{"formula": "LuAuSi", "sg": "P-6m2", "case": "In substituting for Si, 1 in 8", "xc": "GAM", "remark": "doubtful: it includes the strain energy of another functional's geometry", "energy of substitution [eV]": 0.98}
{"formula": "MnRuNiGa(110)", "sg": "F-43m", "case": "4.1 Å thick film", "xc": "GGA-PBEsol", "surface energy per unit area [J/m^2]": 2.08}
{"formula": "Sr2HgGe", "sg": "Fm-3m", "case": "(110) surface, 5.5 Å film", "xc": "AM05", "valence band maximum below the vacuum level [eV]": 1.73}
{"formula": "RbKAuAs", "sg": "Ama2", "xc": "PET-OMat-S+D3(BJ) (machine-learned potential)", "formation energy from the elements [eV per atom]": -0.48}
{"formula": "In3Al2AsSb4", "sg": "C2", "case": "Si on the Sb site (site 3 of 4), on 1 of 12 sublattice sites", "xc": "GGA-PBEsol", "energy of substitution [eV]": 1.06}
{"formula": "CaNi8", "sg": "I4/mmm", "case": "neutral O at an interstitial site, cell size N_atoms = 27", "xc": "HSE03", "total spin moment ms of the cell [μ_B]": 17.64, "largest atomic spin magnetic moment [μ_B]": 0.992}
{"formula": "Nb2Ir2In", "sg": "P4/mbm", "xc": "PET-OMat-S (machine-learned potential)", "stiffness matrix element C44 [GPa]": 81.98, "ν_VRH": 0.367, "polycrystalline longitudinal sound velocity [km/s]": 4.598, "speed of sound (shear waves, polycrystal) [km/s]": 2.110, "ΘD (elastic) [K]": 270.9}
{"formula": "WTiSiGe3", "sg": "C2", "xc": "r²SCAN", "formation energy from the elements [eV per atom]": -0.15}